{"compound": "tetragonal Ni8Sb", "space_group": "I4/mmm", "system": "(001) facet, 5.4 Å slab", "method": "MVS", "net magnetic moment [μB/atom]": 0.52}
{"compound": "tetragonal Y2FeAl4Ga2", "space_group": "I4/mmm", "method": "DFT-PBEsol", "density of states within about 0.4 eV of the Fermi level [states/eV per atom]": 0.493, "spin polarisation near the Fermi level [%]": -30.55, "largest spin moment on one atom [μB]": 1.124, "magnetocrystalline anisotropy (positive for an easy axis) [meV/atom]": 0.005, "magnetocrystalline anisotropy per volume (positive for an easy axis) [MJ/m³]": 0.043, "orbital moment of the most magnetic element [μB]": 0.054}
{"compound": "Li2O", "space_group": "Fm-3m", "system": "(311) surface, 18.0 Å film", "method": "DFT (LDA)", "electron affinity [eV]": 1.72}
{"compound": "orthorhombic InPb2I5", "space_group": "Fmmm", "system": "I_Pb^0 (site 2 of 2), 32-atom simulation cell", "method": "DFT-r2SCAN", "computed widest gap near the Fermi level [eV]": 1.094, "computed gap between filled and empty levels [eV]": 0.000}